First-principles data

formula, case, method, shortest In–N bond length (central atom to ligand) [Å], max. central atom-ligand distance d(In-N) [Å], minimum bond angle θ(N–In–N) [deg], largest ∠N–In–N [deg]
gaseous In(NH2)(NHtBu)2⁻, "doublet, anion of: amidobis(tert-butylamido)indium", ωB97X-D3(BJ), 2.136, 2.152, 103, 110